compound & space group & system & functional & remark & result \\
\hline
otherwise H-passivated Si(001)-(2×1) surface & - & band of the antisymmetric stretch of H bonded to B and Si (mixed with the symmetric stretch of H bonded to B and Si; one mode per cell) at the reacting site after the step B2H6(g) → BH3* + BH3(g) (at the two atoms of one dimer (bare Si and bare Si)), 2.4 nm² supercell & rev-vdW-DF2 & not checked against measurements; the product may have lower forms & IR intensity per cell with the field normal to the surface 1.9 km/mol \\
cubic perovskite SrTiO3 & - & Cu substitutional on Sr & G0W0 from r2SCAN + r2SCAN relaxation energies & less sure for a partly filled d or f shell; the host's gap is unsure; not converged with the cell's size; not checked against measurements & (0/1+) donor level above the valence band 1.06 eV \\
Rh (111), bare & - & reaction H2 → H* + H*, 0.99 nm² surface unit cell & RPBE//r2SCAN+rVV10 & not checked against measurements; its electronic state is in doubt; r2SCAN+rVV10's magnetism here may be an artefact & reaction energy to the adsorbed products, relative to the separated reactants -0.69 eV \\
the reaction Ru(Me-amd)2(CO)2(g) + 1/2 Si2H6(g) → RuSi(s) + 2 CH3NCCH2(g) + 2 HCN(g) + 2 CO(g) + 9/2 H2(g) & - & Me-amd: N,N'-dimethylacetamidinate & RPBE//rev-vdW-DF2 & this method missed its lab check, putting depositions too far uphill & electronic energy of reaction 6.07 eV; Gibbs free energy change at 200 °C for gaseous reactants and products each at 1 bar -1.07 eV; Gibbs free energy change at 300 °C for gaseous reactants and products each at 1 bar -2.32 eV; Gibbs free energy change at 400 °C for gaseous reactants and products each at 1 bar -3.58 eV \\
wurtzite AlN:Zr with 6.25% cation-site substitution and 2.08% of cation sites vacant for charge compensation & - & 0 GPa, Al44Zr3N48 quasirandom supercell, single configuration & DFT-HSE06 & not checked against measurements & cell length a 3.150 Å; lattice constant c 4.950 Å \\
α-cristobalite SiO2(101) surface with 4.9 single silanol groups per nm² & - & ordered monolayer of the silanetriol C12H28O3Si (O-H* + R-Si(OH)3 → O-Si(OH)2R* + H2O, R = dodecyl) & rev-vdW-DF2 & not checked against measurements; the silanes aren't cross-linked; a small difference, which magnifies errors & reaction energy per additional molecule as coverage goes from 2.45 to 4.90 nm⁻² (negative if favourable) -1.6 eV \\
low-density amorphous InGaZnO4 (5.53 g/cm³) & - & O atom (bonded to 2 In and 1 Zn; 2.88 Å from the defect) at interstitial H (charge +1; as a hydroxyl; nearest metals Zn at 2.5 Å, Zn at 2.5 Å, In at 2.8 Å, Zn at 3.4 Å and In at 3.5 Å) & DFT-r2SCAN & not checked against measurements; a learned potential made the glass; without the cell's charged background, about 0.2 eV higher per unit of positive charge; with the core hole its sign may differ & initial-state O 1s core-level binding energy shift relative to the O average in the defect-free film 0.01 eV; O 1s binding energy shift in the initial-state approximation, relative to the same atom without the defect 0.13 eV \\
BH3 on the bare iridium (111) surface & - & undissociated, 0.98 molecules/nm² & rev-vdW-DF2 & at best metastable, as a reacted form is lower in r2SCAN+rVV10 & shortest bond length between an B atom of the adsorbate and an Ir atom of the surface 2.14 Å \\
gas-phase dissociation TaPhF4⁺ → TaPhF3⁺ + F & - & - & ωB97M-V//ωB97X-D3(BJ) & not checked against measurements & energy change on dissociation at 0 K 3.46 eV \\
aqueous SiH2(OH)-Si(SiH3)3 & - & before any attack on the bond shown by the dash & ωB97M-V/SMD//B3LYP-D4 & - & Si–Si(leaving group) Wiberg bond index 0.96; net atomic charge of the silicon centre from intrinsic atomic orbitals 0.90 e; charge of the departing Si atom in the intrinsic atomic orbital basis -0.23 e; HOMO level -9.664 eV; LUMO eigenvalue (state may have diffuse character) 0.653 eV \\
CHF3(ads) on surface-fluorinated α-phase Al2O3(0001) with 15.3 bridging F per 100 Å² & - & undissociated, 0.73 molecules/nm² & r2SCAN+rVV10 & - & E_def(surface) 0.00 eV; adsorbate strain energy (distortion/interaction analysis) 0.00 eV; interaction energy of adsorbate and substrate frozen in their adsorbed geometries -0.21 eV; nonlocal dispersion contribution to the adsorption energy -0.14 eV; change in zero-point energy upon adsorption 0.02 eV; ω_max of the adsorbate (harmonic) 3138 cm⁻¹ \\
Ni segregant at the N-terminated Cu(111)/TiN(111) coincidence interface & - & substitution at the most open Cu site, coverage one solute per 0.66 nm², 4 and 3 surface cells matched, relative rotation 30°, TiN strained -2.4% and -2.4% & DFT-r2SCAN & not checked against measurements; an idealized interface, with no sites tried inside the TiN & segregation energy ΔE_seg from a bulk Cu substitutional site (negative if bound) 0.02 eV \\
Ge-Ge bond cleavage in GeH(GeH3)F-GeH3 (a cluster model of germanium) by HF2⁻ in aqueous solution & - & 3 additional explicit water molecules, 1 M etchant, direct pathway without an adduct, not the lowest path found & ωB97M-V/C-PCM//B3LYP-D4 & this method missed its lab check; rough, as a constrained structure stands in for a saddle; ωB97M-V's barriers for Ge and SiGe are far above those from measured etch rates & largest free energy barrier at 25 °C measured from the reactants or any preceding minimum 149.5 kJ mol⁻¹ \\
a-HfO2 slab with 6.7 surface OH per nm² & - & reaction O-H* + Ru(EtCp)(NC4H4) → O-Ru(EtCp)* + pyrrole (Ru(EtCp)(NC4H4) = (ethylcyclopentadienyl)(pyrrolyl)ruthenium), 1.19 nm² surface unit cell & r2SCAN+rVV10 & one patch of a glass that a learned potential made & Bader atomic charge of the H atom taking part in the reaction, at the transition state 0.57 e; Bader atomic charge of the Ru atom taking part in the reaction, at the transition state 0.74 e; Bader atomic charge of the N atom taking part in the reaction, at the transition state -1.31 e \\
gas-phase abstraction Ru(PhEt)(chd) + H → Ru(cyclo[CH2CHCHCHCHCH])(PhEt) + H2 & - & PhEt: ethylbenzene, chd: 1,3-cyclohexadiene & transition-state theory with Eckart tunneling on PBE0-D3(BJ)//ωB97X-D3(BJ) & not checked against measurements & log10 k_HPL at 100 °C (k in cm³/molecule/s) -11.4; log10 k_HPL at 200 °C (k in cm³/molecule/s) -11.3; log10 k_HPL at 300 °C (k in cm³/molecule/s) -11.2; log10 k_HPL at 400 °C (k in cm³/molecule/s) -11.1 \\
Sn-substituted 4H-SiC (P63mc, 2.08% of Si atoms replaced, dopant density 1.0×10²¹ cm⁻³) & - & periodic array of neutral dopants, site beside 4 C (hexagonal), at the undoped r2SCAN lattice, a competing form, moved to the site beside 4 C (quasi-cubic), site symmetry 3m & DFT-r2SCAN & not checked against measurements & energy above the most stable configuration (3m site symmetry) 0.05 eV; mean nearest-neighbour distance of tin 2.087 Å; shortest bond length around Sn 2.087 Å; longest first-neighbour distance around the tin atom 2.088 Å; deviation of the tin position from the ideal site 0.01 Å \\
gas-phase ion-pair formation e⁻ + Hf(SiH3)(OMe)3 → Hf(OMe)3⁺ + SiH3⁻ + e⁻ & - & - & ωB97M-V//ωB97X-D3(BJ) & not checked against measurements & thermochemical threshold E_th(0 K) 7.45 eV \\
OH/NH-covered β-Si3N4(0001), with 6.0 OH nm⁻² and 6.0 NH nm⁻² & - & reaction Ru(tmm)(CO)3 → Ru(tmm)(CO)2* + CO (Ru(tmm)(CO)3 = tricarbonyl(trimethylenemethane)ruthenium) at a full inhibitor layer of (dimethylamino)trimethylsilane (bound by SiMe3(NMe2) + H* → SiC3H9* + C2H7N; 2.0 per nm²), less one molecule per cell,, in-plane cell area 1.50 nm², pressure of the gas 10 Pa & transition-state theory on ωB97M-V//r2SCAN+rVV10 & not checked against measurements; the slab has a lower form; with estimated vibrations & k_B T² d ln k_des/dT for the gaseous product at 250 °C 0.16 eV; log10 of the desorption rate constant of the gaseous product in s⁻¹ at 250 °C 12.0 \\
amorphous indium gallium zinc oxide with an atomic ratio of In:Ga:Zn = 3:1:1 & - & Ga atom (neighbours O at 1.88, 1.92, 1.96 and 1.97 Å; H at 1.86 Å; nearest metal In at 3.01 Å; 1.86 Å from the defect) at an O vacancy holding one H (charge +1; as H on metal; the missing O was bonded to 3 In and 1 Ga; nearest metals Ga at 2.0 Å, In at 2.3 Å, In at 2.4 Å, In at 2.5 Å and In at 2.9 Å) & LAK on r2SCAN geometries & such values missed their lab check; a learned potential made the glass; the sign means little, as η is near 1 & C_Q(⁷¹Ga) -13.7 MHz; quadrupolar asymmetry 0.94 \\
Ru(acac)2 adsorbed on Ru(10-15) & - & acac: acetylacetonate & rev-vdW-DF2 & this method missed its lab check & ΔE_f [Ru(s), CH4(g), H2O(g), H2(g) reference] 6.90 eV \\
Cs5Hg19 & I4/m & r2SCAN structure & HSE06 + Boltzmann transport with a constant relaxation time & the same calculation in r2SCAN missed its lab check on Hall coefficients for a constant mean free path & ordinary low-field Hall coefficient R_H for B ∥ a at 295 K (negative for electrons) -38.5 ×10⁻¹⁰ m³/C; weak-field ordinary Hall constant at 295 K for a c-axis field (positive if hole-like) -23.7 ×10⁻¹⁰ m³/C; ordinary Hall effect (OHE) coefficient averaged over orientations at 295 K (weak field, negative for electrons) -33.6 ×10⁻¹⁰ m³/C \\
an adlayer of acac on Si-terminated NiSi2(111) & - & 1.54 nm² cell, acac: acetylacetonate & rev-vdW-DF2 & not checked against measurements; lies above a mixture of thinner and denser layers in rev-vdW-DF2 & mean formation energy per adsorbate at 3.3 per nm², referenced to CH4(g), H2O(g) and H2(g) 4.34 eV \\
grain-boundary Ge in bcc Mo, S3 (111)[1-10] symmetric tilt boundary & - & lowest-energy site, one solute atom per 0.69 nm² & DFT-r2SCAN & - & shortest Ge-Mo distance from the solute 2.46 Å; atoms-in-molecules (AIM) charge of the Ge solute atom -0.75 e; V_Voronoi of the Ge solute 15.2 Å^3 \\
wurtzite Al0.75Sc0.25N with Ge on 12.5% of the cation sites and compensating vacancies on 4.17% of the cation sites & - & stress-free, one quasi-random Al28Sc12Ge6N48 cell, uniform polarization reversal through the layered hexagonal structure & DFT-PBEsol & the same calculation in r2SCAN+rVV10 missed its lab check; real films switch at far lower fields & E_c,int from the path's maximum slope, forward direction 15.2 MV/cm; intrinsic coercive field for backward switching, from the steepest slope of the energy path 16.4 MV/cm \\